{"compound": "SrScPt₂In", "space_group": "I4̄m2", "method": "r²SCAN", "permittivity at 633 nm (ε1)": 1.4, "permittivity at 633 nm (ε2)": 14}
{"compound": "VW₂Mo", "space_group": "Immm", "method": "r²SCAN", "permittivity at 633 nm (ε1)": -0.52, "permittivity at 633 nm (ε2)": 26}
{"compound": "Nb₆MoZn", "space_group": "I4/mmm", "method": "r²SCAN", "permittivity at 633 nm (ε1)": -17, "permittivity at 633 nm (ε2)": 34}
{"compound": "PbMo₆Se₈", "space_group": "R3̄", "method": "r²SCAN", "permittivity at 633 nm (ε1)": 16, "permittivity at 633 nm (ε2)": 11}